According to r2SCAN, orthorhombic Bi2In3O4Sc (space group Amm2) (remark: doubtful: the cell and its end members may not have kept one structure) has an energy relative to the composition-weighted average of Sc2BiO2 and In2BiO2 in their I4/mmm forms of 4.972 meV per atom. According to MACE-MPA-0 (machine-learned potential), tetragonal BiInO2Sc (space group I4mm) has an energy relative to the composition-weighted average of Sc2BiO2 and In2BiO2 in their I4/mmm forms of 24.88 meV per atom.